Computed values

Task: estimate the PBEsol result for the (010) surface of FeB4 (space group Pnnm) (5.3 Å film).
Answer: surface energy 4.09 J/m²

Task: estimate the PBEsol result for the (10-10) rhombohedral TiCrC$_{2}$ surface (space group No. 166) (3.4 Å thick layer) (remark: doubtful).
Answer: density of states within about 0.2 eV of the Fermi level 0.844 states/eV per atom